Within ωB97M-V/SMD//B3LYP-D4 with no outer waters, aqueous-phase [In(HS)(H<sub>2</sub>O)<sub>5</sub>]2+ (distorted octahedral, singlet; ligand, in any protonation state: sulfide) is found to have a Wiberg bond order from In to HS of 0.88, a smallest In–O(water) Wiberg bond index (WBI) of 0.28 and a maximum In–OH₂ Wiberg bond index of 0.29. the gas-phase reaction AlMe3(CO) → AlMe3 + CO was studied in ωB97M-V//PBE0-D3(BJ) (remark: this method missed its lab check), where its reaction enthalpy for bond cleavage at 298 K equals 25.8 kJ/mol, its ΔG<sub>rxn</sub> at 298 K and 1 bar equals -16 kJ/mol, its ΔG<sub>rxn</sub> at 500 K and 1 bar equals -45 kJ/mol and its ΔG<sub>rxn</sub> at 700 K and 1 bar equals -73 kJ/mol. the gas-phase reaction Al(acac)(CH3)2 → Al(CH3)2 + acac (acac: acetylacetonate) was studied in a collision-limit estimate on ωB97M(2)//PBE0-D3(BJ) with Lindemann falloff (remark: not checked against measurements), where its log10 of the upper limit to the rate constant in s⁻¹ at 300 °C in 100 Pa of N<sub>2</sub> equals -31.7. Within HSE06 + Boltzmann transport with a constant mean free path, the Hf-Sn compound HfSn<sub>2</sub> [P6<sub>2</sub>22, hexagonal] (r2SCAN structure) (remark: not checked against measurements) is found to have an orbital magnetoresistance with the field perpendicular to the current (three-axis average, field × mean free path = 100 T nm) of 1.1 %, an orbital magnetoresistance with the field perpendicular to the current (three-axis average, field × mean free path = 1000 T nm) of 43 %, an orbital Δρ/ρ (B ∥ I, three-axis average, Bℓ = 100 T nm) of 0.72 % and an orbital Δρ/ρ (B ∥ I, three-axis average, Bℓ = 1000 T nm) of 20 %. an isolated Si⁰–Nb⁰ atom pair (lowest electronic state found, head-on collision, by centre-of-mass energy) was studied in scalar-relativistic MP2 (remark: not checked against measurements), where its classical turning point at 1 eV equals 1.742 Å, its classical turning point at 3 eV equals 1.661 Å, its classical turning point at 10 eV equals 1.491 Å, its classical turning point at 30 eV equals 1.274 Å, its classical turning point at 100 eV equals 1.014 Å and its classical turning point at 300 eV equals 0.757 Å. Within transition-state theory on rev-vdW-DF2//r²SCAN+rVV10, tricarbonyl(1,3-cyclohexadiene)ruthenium adsorbed on a full inhibitor layer of butanethiol (bound by BuSH → C4H9S* + ½ H2; 5.7 per nm²) on bare (0001) face of ruthenium (1.57 nm² cell, gas at 10 Pa) (remark: not checked against measurements; with estimated vibrations) is found to have a base-10 logarithm of the equilibrium fractional coverage of the intact adsorbate at 250 °C, without reactions of -11.2. e + HI → I+ + H- + e (ion-pair production, gas phase) was studied in r²SCAN-D4//ωB97X-D3(BJ) (remark: not checked against measurements), where its 0 K thermochemical threshold energy equals 12.68 eV. the CO* adlayer on HfSi(210) (Si termination, b < c < a) (1.07 nm² cell) was studied in rev-vdW-DF2 (remark: not checked against measurements; a forced packing, past saturation), where its average chemisorption or physisorption energy per adsorbate at 15.0 per nm², negative if bound equals -0.66 eV. amorphous indium gallium zinc oxide (In:Ga:Zn = 4:2:3 in atomic ratio) with interstitial fluorine (charge -1, as a fluoride ion, with F bonded to Zn at 2.01 Å, In at 2.35 Å, Zn at 2.46 Å) was studied in r2SCAN (remark: a learned potential made the glass), where its maximum harmonic wavenumber ν̃_max of the defect atoms, host held fixed equals 346 cm-1 and its net atomic charge of that F from Bader analysis equals -0.81 e. Within PW6B95-D3(BJ)//ωB97X-D3(BJ), the gas-phase abstraction Ir(EtCp)(cod) + CH3 → Ir(cyclo[C(CH2CH2)CHCHCHCH])(cod) + CH4 (cod: 1,5-cyclooctadiene) (remark: the same calculation in ωB97M-V missed its lab check on transition metals' reaction enthalpies) is found to have a reaction enthalpy ΔH<sub>r</sub> (298 K) of -18.6 kJ/mol. A surface Ir atom (bonded to 9 Ir, and to I and Hf of the adsorbate; 1.2 Å below the adsorbate-free surface's top heavy atom) beside intact adsorbed HfI4 on (2×2)-O_fcc/Ir(111) at θ_O = 0.25 (coverage 0.98 per nm²) was studied in RPBE ΔSCF on r²SCAN+rVV10 geometries (remark: its lab check passed, but had no case like this; partly dissociated, with a bond stretched by over 18%; at best metastable, as a reacted form is lower; a bond of the surface opens), where its BE(Ir 4f7/2) relative to the Fermi edge with single-line experimental calibration equals 60.51 eV and its Ir 4f7/2 core-level shift with respect to the substrate line equals -0.29 eV. Within B3LYP-D4/C-PCM, the second transition state (TS2) for breaking the Si-N bond of the Si3N4 model cluster Si(NH<sub>2</sub>)<sub>2</sub>F-NHSiH<sub>3</sub> with HF<sub>2</sub>⁻(aq) (6 further explicit waters, etchant at 1 mol/L, associative path; at this point: 2 H transfers) is found to have a Si–N distance to the leaving group of 1.734 Å and an absolute value of the imaginary frequency of 662 cm-1. CNH adsorbed on Si-terminated TaSi2(10-12) was studied in rev-vdW-DF2 (remark: this method missed its lab check), where its formation energy relative to CH<sub>4</sub>(g), NH<sub>3</sub>(g) and H<sub>2</sub>(g) equals 1.25 eV. Within CCSD(T)//ωB97X-D3(BJ), gaseous SbH2Me (name: dihydrido(methyl)antimony) (remark: not checked against measurements) is found to have a vertical ionization potential of 9.19 eV and an adiabatic ionisation energy of 8.67 eV. Within ωB97M-V//ωB97X-D3(BJ), the gas-phase dissociative ionization e⁻ + SnMe3(OiPr) → SnMe3⁺ + OiPr + 2 e⁻ (remark: not checked against measurements) is found to have a 0 K thermochemical threshold energy of 9.87 eV. Within HSE06-D3(BJ)//r²SCAN+rVV10, the reaction BCl2* → BCl* + Cl* (decomposition of an adsorbed fragment; the group's Cl moves to a surface Si atom that is two bonds from its site, and its B atom bonds to a surface Ge atom that is two bonds from its site) at the two atoms of one dimer (Si-BCl2 and Si-Cl) on otherwise clean Si<sub>0.5</sub>Ge<sub>0.5</sub>(001)-2×1 with its in-plane lattice constant fixed to that of Si (strain −2.0%) (2.36 nm² cell) (remark: r2SCAN+rVV10 missed its lab check on barriers; a state with two lone dangling bonds may have a lower, spin-polarized form; one random arrangement of the alloy) is found to have an activation energy relative to the initial point of the path of 0.81 eV and a reverse reaction barrier of 0.62 eV. Within harmonic transition-state theory on r²SCAN+rVV10//rev-vdW-DF2, the reaction Mo(N(CH3)2)4(NH3)* → Mo(HN(CH3)2)(N(CH3)2)3(NH2)* on Mo/N-terminated β-Mo2N(001) (remark: the same calculation in rev-vdW-DF2 missed its lab check on barriers; may include the slab's own magnetism; only an estimate, as no saddle converged) is found to have a log₁₀ of the forward rate constant k<sub>f</sub> (s⁻¹) at 200 °C of 8.2, a log₁₀ of the forward rate constant k<sub>f</sub> (s⁻¹) at 300 °C of 8.8, a log₁₀ of the forward rate constant k<sub>f</sub> (s⁻¹) at 400 °C of 9.3 and a lg(k<sub>rev</sub>/s⁻¹) at 300 °C of 0.1. Within LAK on r²SCAN geometries, 1.5×10²¹ cm⁻³ B-doped Si<sub>3</sub>Ge (P-4m2 host, Ge-site dopant fraction 12.5%) (ordered alloy, periodic array of neutral dopants, at the undoped r2SCAN lattice, no spin-orbit coupling) (remark: the same calculation in HSE06 missed its lab check) is found to have an optical (conductivity) effective mass of holes in the c direction (undoped host, RBA, same carrier density) of 0.390 mₑ and a m*<sub>opt</sub> ⊥ c (rigid-band model of the undoped host at the same hole density) of 0.388 mₑ. Within r2SCAN, an O vacancy near the interface of a HfO<sub>2</sub> and SiO<sub>2</sub> bilayer on Si(110), HfO<sub>2</sub> outermost (1.5 Å into the amorphous HfO2 from interface 2, the first interface of SiO2 with HfO2, at a site bonded to 3 Hf, Fermi level at the VBM of Si, against O2 molecules) (remark: one site in one model; a lower structure may be missing; not checked against measurements) is found to have a formation energy for a defect charge of +2 of 5.65 eV. Within LAK + Landauer transport, the Σ15 (5-12)[11-2] symmetric tilt grain boundary in bcc W (remark: the same calculation in r2SCAN missed its lab check) is found to have an areal resistance of 1.50 fΩ m², a mean reflection coefficient for electrons of 53.0 % and a Landauer conductance divided by cross-sectional area of 0.3544 ×10¹⁵ S/m². the first transition state in the aqueous cleavage of the Si-Si bond of SiH2(OH)-SiH2CH3 (a cluster model of carbon-doped silicon) by OH⁻ (3 further explicit waters, etchant at 1 mol/L, associative path; at this point: Si-O forms) was studied in B3LYP-D4/C-PCM, where its Si(central)–Si(leaving) bond length equals 2.343 Å, its absolute value of the imaginary frequency equals 62 cm-1, its Si···O distance for the bond being formed equals 2.586 Å and its angle between the incoming and leaving groups at the reaction center equals 76 degrees. Within ωB97X-D3(BJ), gaseous POBr⁻ (doublet, anion of: bromooxophosphorus) is found to have a q<sub>Hirshfeld</sub>(P) of -0.09 e, a q<sub>Hirshfeld</sub>(O) of -0.46 e, a q<sub>Hirshfeld</sub>(Br) of -0.44 e, a Hirshfeld atomic spin population of phosphorus of 0.71, a Hirshfeld atomic spin population of oxygen of 0.23 and a Hirshfeld atomic spin population of bromine of 0.06. The Al<sub>N</sub> defect in wurtzite AlN (charge 0, spin 1, about C3v symmetry, nucleus: Al with 3 N at 1.86 to 1.87 Å and 1 Al at 2.32 Å, 2.32 Å from the atom with the most spin, mean of 3 alike) was studied in PBEsol on HSE06 geometries (remark: the isotropic part lacks core polarization), where its isotropic hyperfine parameter a for ²⁷Al equals 104 MHz and its ²⁷Al dipolar hyperfine coupling b (A<sub>∥</sub> = a<sub>iso</sub> + 2b) equals 12.9 MHz. Interstitial O next to interstitial O in α-quartz SiO2 [P3221] (charge 0, spin 1, about C1 symmetry, nucleus: O with 2 Si at 1.62 Å, 2.78 Å from the atom with the most spin) was studied in HSE06, where its ¹⁷O Fermi contact term equals -1.59 MHz, its ¹⁷O axial hyperfine parameter b with A∥ = a + 2b equals -0.65 MHz, its eQV_zz/h at the ¹⁷O nucleus equals -5.64 MHz, its asymmetry parameter of the electric-field-gradient (EFG) tensor equals 0.20, its net spin within the atom's Voronoi cell equals 0.004 electrons and its p-projected spin magnetization within the atom's PAW sphere equals 0.003 electrons. a Ge dangling bond bonded to two Si atoms and one Ge atom near the interface between SiO<sub>2</sub> and fully relaxed Si<sub>0.5</sub>Ge<sub>0.5</sub>(001) (1.4 Å into the Si0.5Ge0.5 from interface 1) was studied in HSE06 (remark: one site in one model; this method failed its lab check on Si and SiC), where its E<sub>t</sub> − E<sub>v</sub> (+1/0), Si<sub>0.5</sub>Ge<sub>0.5</sub> equals 0.03 eV, its (+1/0) charge transition level below the CBM of Si<sub>0.5</sub>Ge<sub>0.5</sub> equals 0.90 eV, its +1/0 CTL referenced to the VBM of amorphous SiO<sub>2</sub> equals 4.31 eV, its (+1/0) charge transition level below the CBM of amorphous SiO<sub>2</sub> equals 3.16 eV, its E<sub>t</sub> − E<sub>v</sub> (0/-1), Si<sub>0.5</sub>Ge<sub>0.5</sub> equals 0.61 eV and its (0/-1) charge transition level below the CBM of Si<sub>0.5</sub>Ge<sub>0.5</sub> equals 0.32 eV. Within a collision-limit estimate on ωB97M(2)//PBE0-D3(BJ) with Lindemann falloff, the gas-phase reaction AlH(CH3)I → AlHI + CH3 (remark: not checked against measurements) is found to have a log10 of the upper limit to the rate constant in s⁻¹ at 300 °C in 100 Pa of N<sub>2</sub> of -14.5. the gas-phase reaction GeMe3(SMe) → GeMe3 + SMe was studied in a collision-limit estimate on ωB97M-V//PBE0-D3(BJ) (remark: not checked against measurements), where its log10 of an upper bound on the high-pressure rate constant in s⁻¹ at 200 °C equals -17.5, its log10 of an upper bound on the high-pressure rate constant in s⁻¹ at 300 °C equals -11.2 and its log10 of an upper bound on the high-pressure rate constant in s⁻¹ at 400 °C equals -6.8. gaseous W(CO)2(NH3) (name: amminedicarbonyltungsten) was studied in binary-encounter-Bethe (BEB) theory on Hartree-Fock orbitals with an ωB97M-V threshold (remark: not checked against measurements; Hartree-Fock's electronic state may differ from DFT's), where its total cross section for ionization by electron impact at 8 eV equals 0.436 Å², its total cross section for ionization by electron impact at 10 eV equals 1.65 Å², its total cross section for ionization by electron impact at 12 eV equals 2.85 Å², its total cross section for ionization by electron impact at 15 eV equals 4.34 Å², its total cross section for ionization by electron impact at 20 eV equals 7.02 Å² and its total cross section for ionization by electron impact at 30 eV equals 11.2 Å². SiI3N(C(CH3)(NCH3))(CH3) adsorbed on Ni/Si-terminated NiSi(111) was studied in rev-vdW-DF2 (remark: a lower, chelated state may have been missed; some starts fell apart, so it may be short-lived), where its length of the longest Si-I bond within the adsorbed species equals 2.52 Å. the surface obtained from hydroxylated MgO(111) (13.1 bridging OH per nm²) by 1.1 OH-to-Cl substitutions per nm² (0.92 nm² cell) was studied in r²SCAN+rVV10, where its HOMO level of the slab's upper half relative to vacuum equals -4.76 eV and its lowest unoccupied eigenvalue of the upper half of the slab, aligned to the vacuum level equals -0.69 eV. one Mo atom filling a single Ni vacancy 0.2 Å beneath the Al/Ni-terminated (110) facet of NiAl was studied in RPBE on rescaled rev-vdW-DF2 geometries (remark: the same calculation in rev-vdW-DF2 missed its lab check on pure metals), where its substitution energy ΔE<sub>sub</sub> (Mo source: solid Mo, Ni sink: bulk ferromagnetic Ni) equals 1.71 eV and its solute segregation energy (zero at the corresponding site 4.2 Å deep, negative where this site is more stable) equals 0.08 eV. gaseous ZnBr2 (name: zinc dibromide) was studied in r²SCAN-D4//ωB97X-D3(BJ) (remark: this method's mean absolute error is over its lab check's limit), where its vertical ionization potential equals 10.24 eV.